First-principles data

Within r²SCAN+rVV10, ZrSe2 on SiH is found to have an interlayer adhesion energy of 8.71 meV/Å^2, an interlayer spacing of 2.71 Å and an interface dipole energy of 0.0416 eV.
Within r²SCAN+rVV10, a bilayer with GeI2 on top of In2Se3-up is found to have an interlayer adhesion energy of 11.4 meV/Å^2, an interlayer spacing of 3.63 Å and an interface dipole energy of -0.138 eV.
PtTe2 on GaSe was studied in r²SCAN+rVV10, where its interlayer adhesion energy equals 13.0 meV/Å^2, its interlayer spacing equals 3.67 Å and its interface dipole energy equals 0.0423 eV.
Within r²SCAN+rVV10, a bilayer with MoSeTe on top of ZrSeS (remark: unreliable, as it has next to no gap) is found to have an interlayer adhesion energy of 15.7 meV/Å^2, an interlayer spacing of 3.60 Å and an interface dipole energy of -0.215 eV.
Within r²SCAN+rVV10, PbBi2Te4 on PtSTe (remark: unreliable, as it has next to no gap) is found to have an interlayer adhesion energy of 14.5 meV/Å^2, an interlayer spacing of 3.65 Å and an interface dipole energy of 0.0915 eV.
MoSTe on MoTeSe was studied in r²SCAN+rVV10, where its interlayer adhesion energy equals 17.9 meV/Å^2, its interlayer spacing equals 3.70 Å and its interface dipole energy equals -0.141 eV.
Within r²SCAN+rVV10, a bilayer with ZrNI on top of HfSeS is found to have an interlayer adhesion energy of 14.4 meV/Å^2, an interlayer spacing of 3.56 Å and an interface dipole energy of -0.0751 eV.
a bilayer with ZrSe2 on top of BiI3 was studied in r²SCAN+rVV10, where its interlayer adhesion energy equals 10.8 meV/Å^2, its interlayer spacing equals 3.59 Å and its interface dipole energy equals 0.0938 eV.
Sb2Te2Se on HfNBr was studied in r²SCAN+rVV10, where its interlayer adhesion energy equals 13.7 meV/Å^2, its interlayer spacing equals 3.66 Å and its interface dipole energy equals 0.0727 eV.
Within r²SCAN+rVV10, a bilayer with ZrS3 on top of In2Se3-tet is found to have an interlayer adhesion energy of 13.8 meV/Å^2, an interlayer spacing of 3.43 Å and an interface dipole energy of -0.000606 eV.
a bilayer with WSeS on top of PdSe2 was studied in r²SCAN+rVV10, where its interlayer adhesion energy equals 15.8 meV/Å^2, its interlayer spacing equals 3.30 Å and its interface dipole energy equals 0.00785 eV.
a bilayer with MoSTe on top of PtSe2 was studied in r²SCAN+rVV10, where its interlayer adhesion energy equals 16.7 meV/Å^2, its interlayer spacing equals 3.67 Å and its interface dipole energy equals -0.251 eV.
Within r²SCAN+rVV10, a bilayer with HfSe3 on top of ZrSSe is found to have an interlayer adhesion energy of 15.2 meV/Å^2, an interlayer spacing of 3.50 Å and an interface dipole energy of -0.124 eV.
Within r²SCAN+rVV10, BiClTe on In2Se3-tet is found to have an interlayer adhesion energy of 11.5 meV/Å^2, an interlayer spacing of 3.63 Å and an interface dipole energy of -0.0203 eV.
Within r²SCAN+rVV10, a bilayer with ScOBr on top of ZrNI is found to have an interlayer adhesion energy of 11.5 meV/Å^2, an interlayer spacing of 3.66 Å and an interface dipole energy of 0.00182 eV.
Within r²SCAN+rVV10, a bilayer with Bi2Te3 on top of HfNBr is found to have an interlayer adhesion energy of 13.2 meV/Å^2, an interlayer spacing of 3.58 Å and an interface dipole energy of 0.0938 eV.
Within r²SCAN+rVV10, a bilayer with PtSSe on top of PtSe2 is found to have an interlayer adhesion energy of 14.9 meV/Å^2, an interlayer spacing of 3.44 Å and an interface dipole energy of -0.0168 eV.
a bilayer with Mo0.75W0.25S2 on top of InSe was studied in r²SCAN+rVV10, where its interlayer adhesion energy equals 14.4 meV/Å^2, its interlayer spacing equals 3.46 Å and its interface dipole energy equals -0.00493 eV.
a bilayer with YOBr on top of PtSeS was studied in r²SCAN+rVV10, where its interlayer adhesion energy equals 12.0 meV/Å^2, its interlayer spacing equals 3.41 Å and its interface dipole energy equals -0.132 eV.
a bilayer with WSeTe on top of Mo0.75W0.25Te2 was studied in r²SCAN+rVV10, where its interlayer adhesion energy equals 17.4 meV/Å^2, its interlayer spacing equals 3.92 Å and its interface dipole energy equals -0.0570 eV.
a bilayer with GaTe on top of MoSe2 was studied in r²SCAN+rVV10, where its interlayer adhesion energy equals 14.4 meV/Å^2, its interlayer spacing equals 3.68 Å and its interface dipole energy equals -0.0729 eV.
Within r²SCAN+rVV10, a bilayer with HfSeS on top of GaS is found to have an interlayer adhesion energy of 13.2 meV/Å^2, an interlayer spacing of 3.42 Å and an interface dipole energy of 0.0543 eV.
PtO2 on MoSe2 was studied in r²SCAN+rVV10, where its interlayer adhesion energy equals 18.0 meV/Å^2, its interlayer spacing equals 3.05 Å and its interface dipole energy equals 0.203 eV.
MoS2 on PtSTe was studied in r²SCAN+rVV10, where its interlayer adhesion energy equals 16.4 meV/Å^2, its interlayer spacing equals 3.63 Å and its interface dipole energy equals 0.171 eV.